Simulation summary

crystal, case, functional, remark, average ICOHP of the H-Ni bonds for added H coordinated to 3 Ni [eV], "mean ICOBI per H–Ni bond, added H with 3 Ni neighbors"
clean Ni(110) surface after uptake of 2.9 H atoms/nm², lateral cell area of 0.68 nm², r2SCAN+rVV10, from a provisional projection; its electronic state is in doubt, -1.51, 0.21